| Formula | Symmetry | System | Functional | Computed band gap Eg [eV] | measured |
|---|---|---|---|---|---|
| Br6HfHg3Se2 | P21/c | - | DFT-HSE06 | 3.22 | - |
| Sc3CoIn2 | P4/mmm | at 10 GPa | TASK | 0.00 | - |
| Hf2Pd9Pt3Sc2 | C2/m | - | DFT-PBEsol | 0.00 | - |
| C8H7ClO2Ru | P-1 | - | PBEsol0 | 4.78 | - |
| Cd2MgTe3 | Cc | +1% strain along the [010] axis, no transverse cell relaxation | DFT-HSE06 | 2.03 | - |
| SrWO4 (strontium tungstate) | P2/c | +1.5% [001] uniaxial strain | mBEEF | 3.51 | - |
| Ge2IrNiSi2Zr4 | Cm | - | DFT-PBEsol | 0.00 | - |
| C6H9BrN2S2 | C2/c | - | DD-RSH-CAM | 5.26 | - |
| CoGe2Ir | P21 | +1.6% [001] uniaxial strain | DFT-r2SCAN | 0.00 | - |
| Br6NbV | P-31m | lattice fixed to that of NbVI6 | MS0 | 0.55 | - |
| GeH3Cl | Cmc21 | -2% biaxial strain in the (001) plane | HSE06+D3 | 6.16 | - |
| S4SiZr | I41/a | - | LAK | 1.17 | - |
| Pb2GeO4 (lead orthogermanate) | Pnma | lattice fixed to that of Pb2SiO4 | DFT-PBEsol | 2.64 | - |
| Al6As2N3Sb | Cm | - | optB88-vdW | 0.00 | - |
| cubic perovskite SrNbO3 | Pm-3m | +1.6% biaxial strain in the (111) plane | DFT-HSE06 | 0.00 | - |
| AgPtB | P-3m1 | -3% uniaxial strain along [11-20] | DFT-HSE06 | 0.00 | - |
| C16H6N4O4 | P21 | - | HSE06+D3(BJ) | 2.10 | - |
| Ge2NbSi4W2 | Fmm2 | -2.25% strain along the [010] axis, no transverse cell relaxation | DFT-HSE06 | 0.00 | - |
| V2Nb7 | C2/m | at 2 GPa | DFT-HSE06 | 0.00 | - |
| Zn2HfSe4 | I-42m | - | DFT-HSE06 | 2.39 | - |
| PbS2 (lead(IV) sulfide) | P4/nmm | - | AM05 | 0.00 | - |
| La2O6SnSr | R3 | (0001) biaxial strain, ε = +1% | DD-PBE0 | 5.54 | - |
| Mg2STe | P1 | - | DFT-r2SCAN | 2.40 | - |
| CdHg2Zn2Se5 | R3m | - | DFT-r2SCAN | 0.20 | - |
| Co4NiPt3 | Cm | - | DFT-r2SCAN | 0.00 | - |
| CdHg4S2Se4Zn | Cm | - | TASK | 0.83 | - |
| tetragonal rutile vanadium dioxide | - | -1.5% [110] uniaxial strain | MN15-L | 0.00 | unstrained VO2 (phase not stated): band gap = 0.6 eV (approximate value) |
| Co2Fe5Ni | Cmm2 | +1% [100] uniaxial strain | DFT-PBEsol | 0.00 | - |
| AlAs2In3Sb2 | P-4m2 | +3.6% strain along the [100] axis, no transverse cell relaxation | DFT-r2SCAN | 0.00 | - |
| C18H10Cl2 | P-1 | 1 GPa | HSE06+D3 | 1.72 | - |
| Mg4ZrTaFe2Rh8 | I4/mmm | - | PBEsol+DMFT | 0.00 | - |
| Hf4CoNi3Si4 | Pmm2 | - | HISS | 0.00 | - |